Relaxed structures from a DFT study of a free-standing (001) film of 6 cation layers cut from tetragonal (P42/nmc) HfO2; indexed on a 3.6 × 3.6 × 5.2 Å cell, with 1 × (O replaced by 2 Cl) on each face per 25 Å² cell

They can include metastable forms, forms that only their symmetry keeps from distorting, and reference structures, such as a clean host or a free molecule. Many lattices were held, and may come from another functional. Learned potentials proposed many of the starting structures, and made any amorphous part.

A film (4 Cl, 12 Hf and 22 O atoms), relaxed in r2SCAN+rVV10:
38
Lattice="5.0421 0 0 0 5.0421 0 0 0 30.4" pbc="T T F"
Cl 4.049 1.222 6.983
Cl 1.221 4.046 6.978
O 1.638 1.64 8.062
Hf 2.463 0.149 8.856
Hf 0.149 2.46 8.867
O 3.871 1.257 9.932
O 1.262 3.879 9.921
O 3.797 3.794 10.055
O 1.283 1.283 10.447
Hf 2.613 2.615 11.254
Hf 5.015 5.013 11.414
O 1.183 3.525 12.414
O 3.582 1.254 12.452
O 3.746 3.79 12.755
O 0.969 0.948 12.983
Hf 4.974 2.446 13.935
Hf 2.46 4.975 13.913
O 3.693 1.135 15.043
O 1.152 3.794 14.961
O 1.152 1.273 15.438
O 3.693 3.656 15.358
Hf 2.461 2.454 16.488
Hf 4.974 4.968 16.464
O 0.97 3.472 17.417
O 3.748 1.269 17.645
O 3.583 3.774 17.949
O 1.185 1.006 17.985
Hf 5.016 2.493 18.987
Hf 2.614 0.095 19.146
O 1.284 3.804 19.953
O 3.798 1.274 20.344
O 1.263 1.358 20.479
O 3.871 3.78 20.469
Hf 2.464 2.67 21.544
Hf 0.149 4.982 21.534
O 1.637 4.159 22.339
Cl 1.222 1.525 23.422
Cl 4.049 3.745 23.418

A film (4 Cl, 12 Hf and 22 O atoms), relaxed in r2SCAN+rVV10:
38
Lattice="5.0421 0 0 0 5.0421 0 0 0 31.3" pbc="T T F"
Cl 0.39 3.393 7.011
Cl 2.411 0.942 7.533
Hf 0.68 2.353 9.125
O 4.981 0.568 9.578
O 3.906 2.983 9.596
Hf 3.189 4.844 9.556
O 1.545 3.734 10.374
O 2.079 1.296 10.542
Hf 0.636 0.177 11.648
O 3.749 4.549 11.624
Hf 2.906 2.704 11.912
O 4.729 1.907 12.119
O 1.347 3.825 12.989
O 1.87 1.22 13.133
O 3.558 3.185 13.981
Hf 0.338 2.342 14.16
Hf 2.544 4.842 14.551
O 4.349 0.685 14.727
O 0.99 3.735 15.575
O 1.525 1.307 15.726
O 3.207 4.357 16.576
Hf 5.012 0.199 16.751
Hf 2.176 2.7 17.142
O 3.998 1.857 17.321
O 0.644 3.821 18.169
O 1.168 1.217 18.313
O 2.828 3.134 19.183
Hf 4.65 2.338 19.39
O 3.809 0.492 19.677
Hf 1.879 4.865 19.653
O 0.437 3.746 20.76
O 0.971 1.308 20.928
Hf 4.369 0.197 21.745
O 3.652 2.059 21.702
O 2.576 4.475 21.724
Hf 1.836 2.689 22.176
Cl 0.106 4.099 23.768
Cl 2.13 1.648 24.289
